DFT results

Within DFT-PBEsol, Fe_2/TiN(111)-Ti (clean surface, Ti-terminated) (lowest-energy 2D structure, lying flat) (remark: the slab's magnetism may be an artefact) is found to have a minimum Fe–Fe distance within the cluster of 2.22 Å, a shortest interatomic distance to Ti in the surface of 2.34 Å, a Q_Bader of the cluster of -1.22 e, a cluster-projected net spin moment, Hirshfeld scheme of 4.3 μ_B and an E_adh (vs. isolated cluster at its as-adsorbed geometry, positive if bound) of 7.17 eV.

a 4-atom Fe cluster on Ru(0001) (lowest flat-lying form) was studied in r²SCAN+rVV10 (remark: the program warned about an electronic state; its magnetic state differs between methods), where its minimum Fe–Fe distance within the cluster equals 2.60 Å, its shortest interatomic distance to Ru in the surface equals 2.43 Å, its Q_Bader of the cluster equals 1.17 e, its cluster-projected net spin moment, Hirshfeld scheme equals 13.3 μ_B and its E_adh (vs. isolated cluster at its as-adsorbed geometry, positive if bound) equals 12.40 eV.